Calculated properties

At the binary-encounter-Bethe (BEB) theory on G0W0 levels//ωB97X-D3(BJ) level, gaseous TiI2 (name: titanium diiodide) (remark: not checked against measurements) shows an electron-impact total ionization cross section (TICS) at 10 eV of 0.0892 Å², an electron-impact total ionization cross section (TICS) at 12 eV of 2.08 Å², an electron-impact total ionization cross section (TICS) at 15 eV of 5.27 Å², an electron-impact total ionization cross section (TICS) at 20 eV of 9.03 Å², an electron-impact total ionization cross section (TICS) at 30 eV of 13.1 Å² and an electron-impact total ionization cross section (TICS) at 50 eV of 15.2 Å².

According to r²SCAN on HSE06 geometries, a complex of substitutional Au and Mn in an interstitial position in silicon-I (charge 0, spin 2, about Cs symmetry, nucleus: Mn with 9 Si at 2.50 to 2.77 Å and 1 Au at 2.54 Å, part of the defect and with the most spin) (remark: transition-metal guests' couplings missed their lab check; sensitive to the k-mesh; rough, as it's sensitive to the k-mesh; the orbital term is left out, and may be large) has an isotropic ⁵⁵Mn HFC a$_{iso}$ of 11.0 MHz and a uniaxial hyperfine parameter b of manganese-55 (defined by A∥ = a + 2b) of 3.70 MHz.